DFT results

| Crystal | Symmetry | Functional | Result |
|---|---|---|---|
| monoclinic AsBi2HO6 | Cm | DFT-r2SCAN | hole effective mass along a 0.80 m_e; effective mass of holes in the b direction 0.99 m_e; hole effective mass perpendicular to the ab plane 2.8 m_e |
| RbCdMnCl5 | C2/c | r²SCAN+U+rVV10 | hole mass 4° off the bc-plane normal 1.5 m_e; hole effective mass at 4° from the c axis 7.1 m_e |
| tetragonal Ge2Lu2O7 | - | DFT-r2SCAN | ab-plane hole mass 15 m_e; hole effective mass along c 5.6 m_e |
| tetragonal AgCl6Os | P42/m | DFT-r2SCAN | ab-plane hole mass 7.7 m_e; hole effective mass along c 5.2 m_e |
| monoclinic Li2Sn(OH)6·2H2O | P21/c | r²SCAN+rVV10 | hole effective mass at 5° from the c axis 6.7 m_e; hole mass 5° off the bc-plane normal 28 m_e; effective mass of holes in the b direction 30 m_e |
| orthorhombic GeO2 | Pna21 | DFT-r2SCAN | hole effective mass along c 4.9 m_e; effective mass of holes in the b direction 5.7 m_e; hole effective mass along a 14 m_e |
| orthorhombic BaCdO2 | Pnma | DFT-r2SCAN | hole effective mass along a 0.73 m_e; hole effective mass along c 4.0 m_e; effective mass of holes in the b direction 7.1 m_e |
| rhombohedral Bi2Se4Sn | R-3m | r²SCAN+rVV10 | ab-plane hole mass 0.41 m_e; hole effective mass along c 0.33 m_e |
| C18H16Cl2N4Pd | P-1 | r²SCAN+rVV10 | m*h (∥ [110]) 4.4 m_e |
| triclinic C16H8F8I4S2 | P-1 | r²SCAN+rVV10 | hole mass along an axis tilted 14° from [10−1] 1.5 m_e; mh* (2° from b) 4.5 m_e |
| rhombohedral Cs2F12KSc3 | R-3m | DFT-r2SCAN | ab-plane hole mass 31 m_e; hole effective mass along c 9.8 m_e |
| triclinic Bi3O5 | P-1 | DFT-r2SCAN | hole effective mass mh* at 19° from the b* axis 1.6 m_e; hole effective mass at 12° from the c axis 2.0 m_e; hole effective mass mh* at 17° from [100] 7.1 m_e |
| triclinic C18H22CuN4O8 | P-1 | r²SCAN+rVV10 | hole mass along an axis tilted 4° from [1−10] 4.0 m_e |
| BaLaON | Pca21 | DFT-r2SCAN | hole effective mass along c 1.5 m_e; hole effective mass along a 1.6 m_e; effective mass of holes in the b direction 5.4 m_e |
| hexagonal C3Ca3IrN3 | P63/m | DFT-r2SCAN | ab-plane hole mass 3.0 m_e; hole effective mass along c 3.6 m_e |
| orthorhombic Br9C2La5 | Pnma | r²SCAN+rVV10 | hole effective mass along c 2.0 m_e; hole effective mass along a 2.4 m_e; effective mass of holes in the b direction 4.1 m_e |